Simulation summary

formula & space group & system & theory & result \\
\hline
RbCaInP2 & P-4m2 & +1.2% biaxial strain in the (001) plane & GGA-PBEsol & energy relative to the unstrained cell 1.838 meV/atom; mean in-plane stress, positive in tension 0.757 GPa \\
Ge₂SbScTe₅ & P3m1 & under biaxial strain of -1% in the (0001) plane & rev-vdW-DF2 & energy relative to the unstrained cell 1.574 meV/atom; mean in-plane stress, positive in tension -0.848 GPa \\
ordered Ge₀.₅Si₂.₅N₄ & R3̄m & under biaxial strain of +0.75% in the (0001) plane & GGA-PBEsol & energy relative to the unstrained cell 2.158 meV/atom; mean in-plane stress, positive in tension 5.568 GPa \\
O3-CoNaO₂ & R3̄m & ε_[0001] = -1.5%, uniaxial & GGA-PBEsol & energy relative to the unstrained cell 1.436 meV/atom; uniaxial stress, positive in tension -3.022 GPa \\